DFT results

diamond cubic Si [Fd-3m], Ge on Si's site next to interstitial N, charge +1, Cs symmetry, local vibrational mode: the 2nd highest of 2 by r²SCAN => wave number within the harmonic approximation 815 cm-1, harmonic frequency calculated in the 64-atom host supercell with one k-point 829 cm-1, harmonic wavenumber after ¹⁴N → ¹⁵N isotopic substitution at the defect N atom 793 cm-1
α-cristobalite SiO2(101) with a single-silanol density of 4.9 nm⁻², band of the Si-O stretch of OH bonded to Si (mixed with the motion of the slab's own bonds; 2 modes per cell) at the reacting site after the step O-H* + HfBr4 → O-HfBr3* + HBr, 1.6 nm² supercell by r2SCAN+rVV10 (remark: such values missed their lab check in r2SCAN+rVV10; the product may have lower forms) => harmonic vibrational frequency (intensity-weighted average) 950 cm-1, harmonic frequency with H replaced by D 930 cm-1
(0001)-oriented β-Si3N4 with 6.0 NH2 and 6.0 NH surface species per nm², band of the antisymmetric Si-N stretch of NH bonded to two Si (mixed with the bend of NH bonded to two Si; motion of the slab's own bonds; 9 modes per cell), 1.5 nm² supercell by PBEsol (remark: such values missed their lab check in r2SCAN+rVV10) => harmonic vibrational frequency (intensity-weighted average) 938 cm-1